DFT results

[PET-MAD-S 1.6 (machine-learned potential)] CuZn₆ (#225): V/N = 14.7 A^3/atom
[PET-OMat-S (machine-learned potential)] CuBiHfS₄ (#74) (remark: without LO-TO splitting): highest phonon wavenumber at q = 0 (without LO–TO splitting) = 329 1/cm
[MACE-MPA-0 (machine-learned potential)] K2AuCuTe2 (P-6m2): minimum optical phonon frequency ω_min at the Γ point (imaginary modes negative) = 26.74 1/cm
[PBEsol] Al₃PAsSb (#21): V/N = 24.0 A^3/atom